Calculated properties

* GaAlPSb (R3m), (11-20)-oriented surface, 4.1 Å film: DFT (LDA) specific surface energy 0.6 J/m2
* KSbO3 (R-3), (11-20)-oriented surface, 5.5 Å film: DFT-PBE specific surface energy 0.5 J/m2
* WGeSi (I4mm), (110) surface, 6.9 Å film: rev-vdW-DF2 (remark: doubtful: it includes the strain energy of another functional's geometry) specific surface energy 2.1 J/m2
* NiAsSe (P213), (001)-oriented surface, 8.8 Å film: DFT-PBE specific surface energy 0.4 J/m2
* CsK (P4/mmm), (101) surface, 11.7 Å film: PBEsol+D3(BJ) specific surface energy 0.1 J/m2
* BeSnP2 (I-42d), (110)-oriented surface, 3.8 Å film: SevenNet-0 (machine-learned potential) specific surface energy 0.6 J/m2
* MnP-type PtGe (Pnma), (010)-oriented surface, 9.2 Å film: revPBE (remark: doubtful: it includes the strain energy of another functional's geometry) specific surface energy 1.1 J/m2
* Cu, (001)-oriented surface, 3.6 Å film: DFT-PBE (remark: doubtful: it includes the strain energy of another functional's geometry) specific surface energy 1.5 J/m2; vs experiment: Cu (Fm-3m): mean surface energy = 1.72 J/m² (solid at melting point)